Computed values

Al₂PSb (P4/mmm, No. 123) | DFT (LDA) | density of states within about 0.2 eV of the Fermi level 0.471 states/eV per atom | mean Fermi velocity 6.268 10⁵ m/s